Computed values

formula, symmetry, system, method, remark, formation energy [eV per atom]
MnCoPt2Pd2Ni2, Pmmm, 1/1 superlattice, vdW-DF2, doubtful: it includes the strain energy of another functional's geometry, 0.0